[optB88-vdW] CoAgCaAs2 in I-4m2, no. 119, (001) plane strained biaxially by -1.5%, remaining dimensions unchanged: net spin moment = 0.00 μB/atom
[PBEsol] Ba3GeSe4 in Pm-3m, no. 221: B0 = 43 GPa
[r²SCAN] CSi3O8 in C2/m, no. 12: volume per atom = 7.6 Å³/atom
[PBEsol] AlInCo4Fe2 in R-3m, no. 166, under biaxial strain of +3.6% in the (0001) plane: maximum local spin moment = 2.776 μB, strain-induced change in total energy = 34.58 meV/atom, avg. in-plane stress (+ = tension) = 12.47 GPa